Computed values

When CF2 on the TiN(111) surface passivated by a complete layer of NH where the next N layer would be (non-dissociative adsorption, θ = 1.08 nm⁻²) is calculated with rev-vdW-DF2 (remark: an idealized termination; at best metastable, as a reacted form is lower in r2SCAN+rVV10), the shortest C-Ti bond length between adsorbate and surface is 2.13 angstrom.